First-principles data

IrPd (space group P4/mmm) was studied in DFT (PBEsol), where its volume equals 14.2 Å3/atom. A (110) slab of Co1 Fe1 Ni2 (space group Pmm2) (8.1 Å film) was studied in PET-OMat-S (machine-learned potential), where its E<sub>surf</sub> equals 2.05 J/m^2. Within HSE06@PBE, a neutral O interstitial in Al3InN4 (space group Pm-3m) (32-atom cell) is found to have a calculated maximum gap around the Fermi energy of 3.671 eV and a calculated energy gap between occupied and unoccupied states of 3.671 eV. N substituting for O (site 2 of 2) in ScAl3O6 (space group R3) (16.7% N) was studied in WC, where its M<sub>tot</sub> per cell equals 1 Bohr magnetons and its highest spin moment of any atom equals 0.266 Bohr magnetons. PbCdSeS (space group I-4m2) was studied in DFT (r2SCAN) (remark: doubtful: the cell and its end members may not have kept one structure), where its energy of mixing ΔE<sub>mix</sub> (reference states: PbCdS<sub>2</sub> and PbCdSe<sub>2</sub>, both in space group P4/mmm) equals 7.810 meV per atom. Substitutional Ta on the Zr site (TaZr) in monoclinic ZrO<sub>2</sub> (25% Ta) was studied in DFT (r2SCAN), where its M<sub>tot</sub> per cell equals 0.951 Bohr magnetons and its highest spin moment of any atom equals 0.250 Bohr magnetons. Within optB88-vdW, As substituting for Se (site 2 of 5) in Ta2W2Se5Te3 (space group P3m1) (1 in 15) (remark: doubtful) is found to have a D(E) averaged from about 0.4 eV below to about 0.4 eV above E<sub>F</sub> of 0.449 states/eV per atom. Within DFT (r2SCAN), Na3BSe2S (space group Cc) is found to have an average electron effective mass of 1.42 m_0. Be3 S2 Te2 Zn1 (space group R3m) was studied in DFT (PBE), where its volume equals 20.0 Å3/atom. Within PBE+D3(BJ), substitutional P on the S site (PS) in bulk Janus 2H-MoSSe (under +1.5% of biaxial strain in the (0001) plane, 1 in 8) is found to have a unit-cell edge length a of 3.260 angstrom, a c-axis length of 12.10 angstrom, an average distance from the dopant site to its 3 nearest neighbors of 2.411 angstrom and a ΔV<sub>atom</sub>/V<sub>atom</sub> of -1.626 %. A (010) slab of ordered Hf<sub>0.75</sub>Ti<sub>0.25</sub>O<sub>2</sub> (space group Immm) (10.0 Å film) was studied in HSEsol, where its E<sub>vac</sub> − E<sub>CBM</sub> equals 4.64 eV. Within HSE06@PBE, a (010) slab of ordered Hf<sub>0.5</sub>Zr<sub>0.5</sub>O<sub>2</sub> (space group P2<sub>1</sub>/c) (4.8 Å film) is found to have an E<sub>vac</sub> − E<sub>CBM</sub> of 2.75 eV.